First-principles data

Calculations on the (112̄0) face of CdZn₂S₃ (cadmium zinc sulfide) [R3m] (5.8 Å slab) with vdW-DF2 yield an ionization energy of 6.4 eV.
With hybrid DFT (HSE06), we obtain for Ba substituting for La (next to 10 Mg and 3 Pd) in Mg₄La₂PtPd intermetallic [Amm2] (substitution level 1/6) an energy of substitution of 0.7 eV.
With SOGGA, we obtain for a neutral V vacancy (site 4 of 7) in V15Co [Cmmm] (32-atom cell) a density of states N(E) averaged over approximately E_F ± 0.4 eV of 1.444 states/eV per atom.
Calculations on a (112̄0) surface slab of MgIr₂Zn₆ intermetallic (approximately 7 Å in thickness, {10-10}-oriented in the parent hexagonal frame, silver in place of the outermost zinc) with DFT (r2SCAN) yield a density of states N(E) averaged over approximately E_F ± 0.2 eV of 0.378 states/eV per atom.
Calculations on the (101̄1) face of KSnF₃ (potassium tin fluoride) [R3̄] (5.3 Å slab) with DFT (r2SCAN) yield an ionization energy of 5.4 eV.
With PET-MAD-S 1.6 (machine-learned potential), we obtain for the (112̄0) face of IrRhZn₄Si₂ (iridium rhodium zinc silicide) [P6̄m2] (6.0 Å slab) (remark: doubtful: the cell's symmetry or starting geometry may have kept it from a lower structure) a surface formation energy of 1.5 J m-2.
Calculations on Ta substituting for Sn in stannite Cu₂HgSnSe₄ [I4̄2m] (substitution level 1/4) with rMS-RPBEl (remark: doubtful) yield a net spin magnetic moment per cell of 0.479 μB and a maximum spin magnetic moment on a single atom of 0.219 μB.
Calculations on the (010) surface of Ag2SnSe2Te [Cmc21] (3.8 Å film) with r²SCAN+SOC (remark: doubtful: it includes the strain energy of another functional's geometry) yield a surface formation energy of 0.2 J m-2.
With GFN1-xTB (tight binding), we obtain for a neutral Ge vacancy (site 1 of 7) in SnGe13 [Imm2] (28-atom cell) a density of states N(E) averaged over approximately E_F ± 0.4 eV of 0.259 states/eV per atom.
Calculations on Mg₆RhIn₂ intermetallic [P31m] with HSE12 (remark: doubtful) yield a density of states N(E) averaged over approximately E_F ± 0.4 eV of 0.301 states/eV per atom.
Calculations on neutral Se on the Ni site (6-fold site) in PdNi₅Se₈ (palladium nickel selenide) [I4̄m2] (28-site supercell) with DFT (r2SCAN) yield an average outward displacement of the defect's nearest neighbors of 0.196 Å and a maximum host-atom displacement of 0.211 Å.
With HISS, we obtain for a (101̄0) surface slab of Zr₆PdSe₂ (zirconium palladium selenide) (thickness t ≈ 13 Å (ordered-cell indices), Ti substitution at the outermost Zr sites) (remark: doubtful: this k-mesh is coarse for a metal) an electron work function of 3.2 eV.